First-principles data

r2SCAN+rVV10 shifted to the HSE06 gap predicts that SiTe2 (space group P21/c) has a principal refractive index at 589 nm (36° from a) of 3.26, a refractive index along the b axis at 589 nm of 3.36 and a refractive index n for 589 nm light polarised at 42° to the c axis of 3.50.
r2SCAN+U predicts that Co₂As₂O₅ (space group P1̄) has an occupation n_3d per Co atom of 7.2, an occupied Co 3d band centre relative to the VBM of -2.93 eV, an occupation n_4s per As atom of 1.3, an occupied As 4s band centre relative to the VBM of -7.34 eV, an occupation n_4p per As atom of 1.7 and an occupied As 4p band centre relative to the VBM of -4.29 eV.
r2SCAN gives Sr2BN2F (space group Pnma) an occupation n_2p per B atom of 1.6, an occupied B 2p band centre relative to the VBM of -2.91 eV, an occupation n_2p per N atom of 4.4, an occupied N 2p band centre relative to the VBM of -2.12 eV, an occupation n_2p per F atom of 5.8 and an occupied F 2p band centre relative to the VBM of -5.10 eV.
r2SCAN predicts that Sr₃SnGe₃ (space group Cmcm) has an occupation n_4p per Ge atom of 3.4 and a germanium 4p band centre (filled states only, Fermi level at zero) of -2.21 eV.
r2SCAN+U predicts that CuSbF₇ (space group Imma) has a magnitude of the Sb quadrupole coupling constant of 165 MHz and a max. NQR freq. (Sb) of 48.8 MHz.
r2SCAN predicts that Cs₂Al₂O(OH)₆ (space group Aea2) has a volume of 13 Å^3/atom.
r2SCAN predicts that La₄Ni₂In₅ (space group P2/m) has an occupation n_5s per In atom of 1.2, an indium 5s band centre (filled states only, Fermi level at zero) of -5.33 eV, an occupation n_5p per In atom of 1.9 and an indium 5p band centre (filled states only, Fermi level at zero) of -2.00 eV.
HSE06 gives Tl₂TbDyS₄ (space group P2/m) (remark: 4f levels left out) a computed bandgap energy of 2.1 eV.
r2SCAN gives CrRuO4 (space group I41md) a mean-field transition temperature TMF of 534 K, a TCW of -598 K and a bandwidth of the spin-wave dispersion of 176 meV.
r2SCAN gives Ca12PtZn6 (space group Im-3) a real dielectric function ε1(633 nm) of -9.3 and an imaginary part of the dielectric function at 633 nm of 8.0.
r2SCAN gives CuAuTeSe₃ (space group P2₁/m) a lightness (L*) of 73, a CIELAB a* of -1, a b* value of 2 and a C*ab of 2.
r2SCAN gives Ba₂AlGe₃ (space group Fmmm) an occupation n_5p per Ba atom of 6.0, a barium 5p band centre (filled states only, Fermi level at zero) of -13.85 eV, an occupation n_3p per Al atom of 2.4, an aluminum 3p band centre (filled states only, Fermi level at zero) of -3.47 eV, an occupation n_4s per Ge atom of 1.4 and a germanium 4s band centre (filled states only, Fermi level at zero) of -8.89 eV.
r2SCAN gives caesium chlorate (space group R3m) an E_form of -0.8 eV/atom. In experiments on it, the formation enthalpy is -395.8 kJ/mol (single crystal, 298 K).
r2SCAN+rVV10 predicts that SrLaAsO (space group Pmc2₁) has an occupation n_4p per As atom of 4.3, an occupied As 4p band centre relative to the VBM of -1.29 eV, an occupation n_2p per O atom of 5.0 and an occupied O 2p band centre relative to the VBM of -3.43 eV.
r2SCAN+rVV10 predicts that RuOBr2 (space group Immm) has a shear modulus G of 32.8 GPa, a Young's modulus of elasticity of 81.0 GPa, a negative ratio of transverse to axial strain of 0.23, a D_calc of 5.57 g/cm3, a bulk modulus of elasticity of 29.5 GPa and a universal anisotropy of 8.2.
r2SCAN+U gives RbTl2Ni2F7 (space group I4/mmm) a Vzz(Ni) of -1.85 ×10²¹ V/m², a Ni quadrupolar asymmetry parameter ηQ of 0.00, a magnitude of the Ni quadrupole coupling constant of 7.25 MHz and a max. NQR freq. (Ni) of 3.62 MHz.
r2SCAN predicts that La12In3Ga (space group P4/mmm) has a mean La Bader volume of 29.7 Å^3, a mean In Bader volume of 40.6 Å^3 and a mean Ga Bader volume of 35.5 Å^3.
r2SCAN gives CaPd6As4 (space group P-6m2) an average net Bader charge per Ca atom of 1.42 e, an average net Bader charge per Pd atom of -0.14 e and an average net Bader charge per As atom of -0.15 e.
r2SCAN gives CaLaMg₂In₂ (space group P3̄m1) a Vzz(Ca) of -1.49 ×10²¹ V/m², a Ca quadrupolar asymmetry parameter ηQ of 0.00, a magnitude of the Ca quadrupole coupling constant of 1.47 MHz, a max. NQR freq. (Ca) of 0.316 MHz, a Vzz(La) of 1.31 ×10²¹ V/m² and a La quadrupolar asymmetry parameter ηQ of 0.00.
r2SCAN+rVV10 predicts that Ba₆IrS₂Br₃ (space group C2/m) has a mean Ba Bader volume of 29.5 Å^3, a mean Ir Bader volume of 44.4 Å^3, a mean S Bader volume of 36.9 Å^3 and a mean Br Bader volume of 42.0 Å^3.
HSE06 gives BaCu(PO₄)F (space group P2₁2₁2₁) a computed bandgap energy of 4.0 eV.
r2SCAN+rVV10 gives CaNb₂F₁₂ (space group C2) a Nv at room temperature of 4.3e+21 cm⁻³ and an energy separation ΔE to the next valence band of 0.01 eV.
HSE06 gives Cs₃NdBi₂Te₆ (space group C2/m) (remark: 4f levels left out) a computed bandgap energy of 2.3 eV.
r2SCAN predicts that Ag4Zn (space group C2/m) has an Ag 4d projected DOS at the Fermi level (states/eV per Ag atom) of 0.037 and a Zn 3d projected DOS at the Fermi level (states/eV per Zn atom) of 0.005.
r2SCAN predicts that Co₅Ge₃ (space group C2/c) has a mean Co Bader volume of 11.0 Å^3 and a mean Ge Bader volume of 14.1 Å^3.
r2SCAN predicts that TlNp2F8 (space group C2/m) has a neptunium site moment of 3.06 μ_B.
r2SCAN predicts that Fe₂NiPt₃ (space group P4/mmm) has an occupation n_3d per Fe atom of 6.5, an iron 3d band centre (filled states only, Fermi level at zero) of -3.31 eV, an occupation n_3d per Ni atom of 8.7, a nickel 3d band centre (filled states only, Fermi level at zero) of -2.01 eV, an occupation n_5d per Pt atom of 9.0 and a platinum 5d band centre (filled states only, Fermi level at zero) of -3.78 eV.
r2SCAN predicts that skutterudite TbRu₄P₁₂ has an occupation n_5d per Tb atom of 2.0, a terbium 5d band centre (filled states only, Fermi level at zero) of -3.94 eV, an occupation n_4d per Ru atom of 7.4, a ruthenium 4d band centre (filled states only, Fermi level at zero) of -2.50 eV, an occupation n_3p per P atom of 3.4 and a phosphorus 3p band centre (filled states only, Fermi level at zero) of -3.98 eV.
r2SCAN+SOC gives FeNi₁₅Al₄ (space group P4/mmm) a spin-only magnetisation of 0.48 T.
r2SCAN+rVV10 predicts that C₁₈H₁₅NO₆ (space group P1̄) has a conduction-band effective mass of 6.40 mₑ.
r2SCAN+U+rVV10 predicts that CrH₂F₂ (space group C2/m) has a volume of 12 Å^3/atom.
r2SCAN gives Y₈SiSe₃S₃ (space group R3̄m) an absorptive part of the interband relative permittivity at 0.5 eV of 66, an absorptive part of the interband relative permittivity at 0.75 eV of 26, an absorptive part of the interband relative permittivity at 1 eV of 21, an absorptive part of the interband relative permittivity at 1.25 eV of 14, an absorptive part of the interband relative permittivity at 1.5 eV of 12 and an absorptive part of the interband relative permittivity at 2 eV of 6.3.